First-principles data

ScRu2 in P6_3/mmc, averaged over orientations, single crystal with fully diffuse surfaces
functional: r2SCAN + a Boltzmann size-effect model
remark: not checked against measurements; its bulk resistivity comes from a calculation that missed its lab check
ρ_film (5 nm, 295 K): 76.3 μΩ cm
ρ_film (10 nm, 295 K): 70.1 μΩ cm
ρ_film (20 nm, 295 K): 67.1 μΩ cm
ρ_film (50 nm, 295 K): 65.5 μΩ cm

free-electron attachment to gas-phase B(CO) producing the atomic boron anion and neutral CO
functional: r2SCAN-D4//ωB97X-D3(BJ)
remark: not checked against measurements
reaction threshold energy from thermochemistry at 0 K: 1.34 eV

pristine monoclinic HfO2(-111), etch step CCl4(g) → CCl3 (near the surface, with no covalent bond to it) + Cl (on 1 Hf), where the CCl3 is held as a cation (CCl4 breaking its C-Cl bond), 1.31 nm² cell
functional: rev-vdW-DF2//r2SCAN+rVV10
remark: not checked against measurements
adsorption energy before reaction (negative if bound): -0.66 eV
reaction energy relative to the separated reactants: 0.20 eV

zinc-blende GeSi in F-43m, Be on Si's site
functional: r2SCAN with HSE06 band edges + a hydrogenic model with r2SCAN's band mass
(−/0) level relative to the valence band maximum: 0.03 eV
(−/0) level's depth below the conduction band minimum: 1.06 eV
(2−/−) level relative to the valence band maximum: 0.13 eV
(2−/−) level's depth below the conduction band minimum: 0.96 eV